DFT results

[rev-vdW-DF2//r2SCAN+rVV10] clean TiN (100) facet, reaction [C8H17S]* + Ru(tmm)(CO)3 → [C8H17S]Ru(tmm)(CO)2* + CO (Ru(tmm)(CO)3 = tricarbonyl(trimethylenemethane)ruthenium) at a full inhibitor layer of 1-octanethiol (bound by OctSH → C8H17S* + ½ H2; 5.6 per nm²), less one molecule per cell,, 1.78 nm² cell (remark: not checked against measurements; from a constrained structure, not a true saddle; its electronic state is in doubt; the reference layer relaxed to a lower form): activation barrier (from the adsorbed state) = 3.49 eV